Calculated properties

Calculations on KGeSb (Pnma) with strained cells' levels (r2SCAN, without spin-orbit coupling) yield a conduction-band deformation potential of 1.5 eV.
Calculations on TeSe2 (C2) with strained cells' levels (r2SCAN, without spin-orbit coupling) yield a conduction-band deformation potential of 3.4 eV.
Calculations on Ag2CdSiTe3S (Cm) with strained cells' levels (r2SCAN, without spin-orbit coupling) yield a conduction-band deformation potential of 6.1 eV.
Calculations on ordered Sn0.5Ge0.5Te (P63mc) with strained cells' levels (r2SCAN, without spin-orbit coupling) yield a conduction-band deformation potential of 2.3 eV.
Calculations on AgTe (Pbca) (temperature: 600, bands: hse06, carriers: electrons, doping: 19) with strained cells' levels (r2SCAN, without spin-orbit coupling) yield a conduction-band deformation potential of 2.4 eV.
With strained cells' levels (r2SCAN, without spin-orbit coupling), we obtain for Ag2BeSiTe4 (I-4) (temperature: 600, bands: hse06, carriers: electrons, doping: 19) a conduction-band deformation potential of 3.4 eV.
Calculations on BiSbTe4 (Cm) (temperature: 600, bands: hse06, carriers: electrons, doping: 19) with strained cells' levels (r2SCAN, without spin-orbit coupling) yield a conduction-band deformation potential of 2.3 eV.
With strained cells' levels (r2SCAN, without spin-orbit coupling), we obtain for Sr2AuBi (Fm-3m) (temperature: 600, bands: hse06, carriers: electrons, doping: 19) a conduction-band deformation potential of 3.2 eV.
With strained cells' levels (r2SCAN, without spin-orbit coupling), we obtain for ordered SnSe0.5S0.5 (Pmc21) (temperature: 900, bands: hse06, carriers: electrons, doping: 19) a conduction-band deformation potential of 2.3 eV.
With strained cells' levels (r2SCAN, without spin-orbit coupling), we obtain for KSb2Se4 (P-1) a conduction-band deformation potential of 1.0 eV.
Calculations on BaCu2SnTe4 (P3121) (temperature: 600, bands: hse06, carriers: electrons, doping: 19) with strained cells' levels (r2SCAN, without spin-orbit coupling) yield a conduction-band deformation potential of 2.2 eV.
With strained cells' levels (r2SCAN, without spin-orbit coupling), we obtain for GaRh3O6 (R3) (temperature: 900, bands: hse06, carriers: electrons, doping: 19) a conduction-band deformation potential of 5.5 eV.
Calculations on Sb2Te3 (Pnma) (temperature: 600, bands: hse06, carriers: electrons, doping: 19) with strained cells' levels (r2SCAN, without spin-orbit coupling) yield a conduction-band deformation potential of 2.3 eV.
Calculations on PbPtSe3 (R-3) with strained cells' levels (r2SCAN, without spin-orbit coupling) yield a conduction-band deformation potential of 0.9 eV.
Calculations on hexagonal InGaO3 (temperature: 300, bands: hse06, carriers: electrons, doping: 19) with strained cells' levels (r2SCAN, without spin-orbit coupling) yield a conduction-band deformation potential of 6.9 eV.
Calculations on KIn3Se4 (I422) (temperature: 600, bands: hse06, carriers: electrons, doping: 19) with strained cells' levels (r2SCAN, without spin-orbit coupling) yield a conduction-band deformation potential of 1.8 eV.
Calculations on Sr2GeI2 (P21/m) (temperature: 600, bands: hse06, carriers: electrons, doping: 19) with strained cells' levels (r2SCAN, without spin-orbit coupling) yield a conduction-band deformation potential of 3.1 eV.
Calculations on stannite-type Cu2CdSiTe4 (temperature: 600, bands: hse06, carriers: electrons, doping: 19) with strained cells' levels (r2SCAN, without spin-orbit coupling) yield a conduction-band deformation potential of 5.0 eV.
Calculations on Ba3GaN3 (P63/m) (temperature: 900, bands: hse06, carriers: electrons, doping: 19) with strained cells' levels (r2SCAN, without spin-orbit coupling) yield a conduction-band deformation potential of 1.2 eV.
With strained cells' levels (r2SCAN, without spin-orbit coupling), we obtain for Zn2SnSb2I2 (P-4m2) (temperature: 600, bands: hse06, carriers: electrons, doping: 19) a conduction-band deformation potential of 3.0 eV.
With strained cells' levels (r2SCAN, without spin-orbit coupling), we obtain for Te3S (P3121) (temperature: 300, bands: hse06, carriers: electrons, doping: 19) a conduction-band deformation potential of 2.0 eV.
With strained cells' levels (r2SCAN, without spin-orbit coupling), we obtain for InGaTe5 (I-4) (temperature: 600, bands: hse06, carriers: electrons, doping: 19) a conduction-band deformation potential of 1.2 eV.
With strained cells' levels (r2SCAN, without spin-orbit coupling), we obtain for RbInAs4 (C2) (temperature: 600, bands: hse06, carriers: electrons, doping: 19) a conduction-band deformation potential of 2.0 eV.
Calculations on MoO3 (Pc) (temperature: 900, bands: hse06, carriers: electrons, doping: 19) with strained cells' levels (r2SCAN, without spin-orbit coupling) yield a conduction-band deformation potential of 2.6 eV.